PbBaN2C2S2Cl2 (No. 6), uniaxially strained by -0.8% along [010]
functional: WC
conduction-band effective mass: 0.81 m₀

ordered Sn0.75Si0.25O2 (No. 148)
functional: PBE
E_f: -1.7 eV/atom

AuCuCd2Pb2 (F222), +3% uniaxial strain along [001]
functional: PET-OMAD-S (machine-learned potential)
atomic volume: 22 Å³ per atom

AlNbO4 (P21/c)
functional: PBEsol
remark: doubtful
conduction-band effective mass: 1.14 m₀

scandium bismuth iron oxide (ScBi2FeO6) (No. 146), +2.25% biaxial strain in (0001), no Poisson relaxation
functional: PBEsol
remark: not the ground state; doubtful
E_strained − E_unstrained: 12.70 meV/atom

Mo2TaGeSi5 (No. 8)
functional: LDA
DOS within ~0.2 eV of E_F: 0.308 states/eV per atom

B2NAs (No. 187), at the lattice parameters of B2NP
functional: rVV10
DOS within ~0.2 eV of E_F: 0.002 states/eV per atom

lanthanum rhenium oxide (La2ReO5) (No. 87)
functional: PET-OMAD-S (machine-learned potential)
atomic volume: 15 Å³ per atom